{"formula": "surface decomposition of C2H4* to CH2CH* + H* on the Al termination of θ-CuAl2(001)", "xc": "RPBE//rev-vdW-DF2", "activation energy from the adsorbed reactant [eV]": 1.50, "transition-state energy relative to the gas-phase reactant [eV]": 0.82}
{"formula": "splitting of adsorbed CH3F into adsorbed CH3 and one fluorine adatom on the silicon-terminated (10-11) plane of hexagonal MoSi2", "xc": "RPBE//rev-vdW-DF2", "activation energy from the adsorbed reactant [eV]": 0.89, "transition-state energy relative to the gas-phase reactant [eV]": 0.97}
{"formula": "NH3* → NH2* + H* on Al/Rh-terminated RhAl(110)", "xc": "rev-vdW-DF2", "remark": "this method missed its lab check", "activation energy from the adsorbed reactant [eV]": 1.14, "transition-state energy relative to the gas-phase reactant [eV]": 0.26}
{"formula": "dissociation of adsorbed CH2CHCH2 into adsorbed CH2CCH2 and H on Ir(211)", "xc": "r2SCAN+rVV10//rev-vdW-DF2", "remark": "the same calculation in rev-vdW-DF2 missed its lab check", "activation energy from the adsorbed reactant [eV]": 0.71}
{"formula": "dissociation of adsorbed Al(CH3)2Br into adsorbed Al(CH3)2 and Br on Mo(321)", "xc": "r2SCAN+rVV10//rev-vdW-DF2", "remark": "the same calculation in rev-vdW-DF2 missed its lab check; the barrier may be too low, as DFT didn't follow the whole path", "activation energy from the adsorbed reactant [eV]": 0.19, "transition-state energy relative to the gas-phase reactant [eV]": -3.10}
{"formula": "reaction Ni(iPr-dad)2* → Ni(CH3CH(CH3)NCHCHNC(CH3)CH3)(iPr-dad)* + H* on Al/Ni-terminated NiAl(110) precovered with 12.2 Al per nm²", "case": "1.64 nm² cell, iPr-dad: 1,4-diisopropyl-1,4-diazabutadiene", "xc": "optB88-vdW//rev-vdW-DF2", "remark": "the same calculation in rev-vdW-DF2 missed its lab check on clean surfaces' barriers", "activation energy from the adsorbed reactant [eV]": 0.64, "transition-state energy relative to the gas-phase reactant [eV]": -0.74}
{"formula": "decomposition of surface-bound SiCl2I to SiClI* and Cl* on Ru/Si-terminated CsCl-type RuSi (110)", "xc": "RPBE//rev-vdW-DF2", "remark": "the saddle has no imaginary mode on a rigid slab", "activation energy from the adsorbed reactant [eV]": 0.95}
{"formula": "dissociation of adsorbed CH3CHCH2 into adsorbed CH3CCH2 and H on Mo/N-terminated β-Mo2N(001)", "xc": "rev-vdW-DF2", "remark": "this method missed its lab check", "activation energy from the adsorbed reactant [eV]": 0.45, "transition-state energy relative to the gas-phase reactant [eV]": -1.07}
{"formula": "the reaction SiH2CH3* → CH3* + SiH2* on Si-terminated NbSi2(10-12)", "xc": "RPBE//rev-vdW-DF2", "activation energy from the adsorbed reactant [eV]": 1.19}
{"formula": "the reaction Ta(Cp)* → Ta(cyclo[CCHCHCHCH])* + H* on Al-terminated Al3Ta(110)", "xc": "rev-vdW-DF2", "remark": "this method missed its lab check", "activation energy from the adsorbed reactant [eV]": 1.74}
{"formula": "SiCl3I(a) → SiCl3(a) + I(a) on the Si-terminated (111) face of CoSi2", "xc": "r2SCAN+rVV10//rev-vdW-DF2", "remark": "the same calculation in rev-vdW-DF2 missed its lab check", "activation energy from the adsorbed reactant [eV]": 0.48, "transition-state energy relative to the gas-phase reactant [eV]": -0.02}
{"formula": "the reaction CHNH* → CH* + NH* on Al-terminated RuAl(100)", "xc": "r2SCAN+rVV10//rev-vdW-DF2", "remark": "the same calculation in rev-vdW-DF2 missed its lab check", "activation energy from the adsorbed reactant [eV]": 1.32}
{"formula": "the reaction CH3NCCH2* → CH3NCCH* + H* on Sc/Si-terminated ScSi(010) (axes c < a < b)", "xc": "optB88-vdW//rev-vdW-DF2", "remark": "the same calculation in rev-vdW-DF2 missed its lab check", "activation energy from the adsorbed reactant [eV]": 0.82, "transition-state energy relative to the gas-phase reactant [eV]": -1.99}
{"formula": "dissociation of adsorbed CH3NC into adsorbed CH2NC and H on Ru(0001)", "xc": "RPBE//rev-vdW-DF2", "activation energy from the adsorbed reactant [eV]": 0.96}
{"formula": "dissociation of adsorbed CH3C into adsorbed CH2C and H on Rh(211)", "xc": "r2SCAN+rVV10//rev-vdW-DF2", "remark": "the same calculation in rev-vdW-DF2 missed its lab check; the slab's lower magnetic state isn't used", "activation energy from the adsorbed reactant [eV]": 0.64}
{"formula": "Ni(NO)(a) → Ni(a) + NO(a) on the (111) face of NiSi exposing both Ni and Si", "xc": "optB88-vdW//rev-vdW-DF2", "remark": "the same calculation in rev-vdW-DF2 missed its lab check; the surface itself rearranges", "activation energy from the adsorbed reactant [eV]": 0.58}
{"formula": "Hf(NH2)I4* → Hf(NH)I4* + H* on Hf/N-terminated HfN(100)", "xc": "optB88-vdW//rev-vdW-DF2", "remark": "the same calculation in rev-vdW-DF2 missed its lab check; the program warned about an electronic state", "activation energy from the adsorbed reactant [eV]": 1.35}
{"formula": "the reaction CC(O)CHCO* → OCCHCO* + C* on Co(0001)", "xc": "RPBE//rev-vdW-DF2", "activation energy from the adsorbed reactant [eV]": 0.74}
{"formula": "SiHBr3* dissociation to SiHBr2* + Br* over Si-terminated TiSi(210) (lattice constants b < c < a)", "xc": "optB88-vdW//rev-vdW-DF2", "remark": "the same calculation in rev-vdW-DF2 missed its lab check; it probably has a faster way to split", "activation energy from the adsorbed reactant [eV]": 0.09, "transition-state energy relative to the gas-phase reactant [eV]": -1.66}
{"formula": "reaction SiN(CH3)2* → N(CH3)2* + Si* on Si-terminated C49-TiSi2(021) (axes a < c < b)", "xc": "rev-vdW-DF2", "remark": "this method missed its lab check", "activation energy from the adsorbed reactant [eV]": 0.66}
{"formula": "the reaction TiCpNCl* → TiCpN* + Cl* on N/Ti-terminated TiN(100)", "xc": "optB88-vdW//rev-vdW-DF2", "remark": "the same calculation in rev-vdW-DF2 missed its lab check", "activation energy from the adsorbed reactant [eV]": 1.16}
{"formula": "CH2CHCHC* → CHCHCHC* + H* on Al/Sc-terminated Al3Sc(111)", "xc": "RPBE//rev-vdW-DF2", "activation energy from the adsorbed reactant [eV]": 0.92}
{"formula": "ALD surface step Al(CH3CH(CH2)CH3)(CH2CHCH2)* → Al(CH2CHCH2)* + CH3CH(CH2)CH3* on the Al/Co-terminated CoAl(110) slab", "xc": "RPBE//rev-vdW-DF2", "activation energy from the adsorbed reactant [eV]": 1.51}
{"formula": "elementary step W(OH)F4* + * → WF4* + OH* on W(110)", "xc": "RPBE//rev-vdW-DF2", "activation energy from the adsorbed reactant [eV]": 0.21}
{"formula": "the reaction CH3CH2CH2C* → CH3CH2CHC* + H* on Al-terminated γ-TiAl(110)", "xc": "r2SCAN+rVV10//rev-vdW-DF2", "remark": "the same calculation in rev-vdW-DF2 missed its lab check; the slab's lower magnetic state isn't used", "activation energy from the adsorbed reactant [eV]": 0.93}
{"formula": "dissociation of adsorbed Al(CH3CH(CH3)O)I into adsorbed AlI and CH3CH(CH3)O on Al-terminated Al3Ti(110)", "xc": "optB88-vdW//rev-vdW-DF2", "remark": "the same calculation in rev-vdW-DF2 missed its lab check; the saddle has no imaginary mode on a rigid slab", "activation energy from the adsorbed reactant [eV]": 0.79}
{"formula": "reaction Hdmap* → dmap* + H* on Cu(111)", "case": "Hdmap: 1-dimethylamino-2-propanol, dmap: 1-dimethylamino-2-propoxide", "xc": "rev-vdW-DF2", "remark": "this method missed its lab check", "activation energy from the adsorbed reactant [eV]": 0.98, "transition-state energy relative to the gas-phase reactant [eV]": 0.20}
{"formula": "the reaction Co(CO)3(NO)* → Co(CO)3* + NO* on Co/Si-terminated CoSi(100) precovered with 6.8 Cl per nm²", "case": "1.17 nm² cell", "xc": "optB88-vdW//rev-vdW-DF2", "remark": "the same calculation in rev-vdW-DF2 missed its lab check on clean surfaces' barriers; the surface itself rearranges; a bond is so stretched that an adsorbate may be little more than its pieces; the layer rearranges into a higher form than its reference, and a lower one may exist", "activation energy from the adsorbed reactant [eV]": 1.25}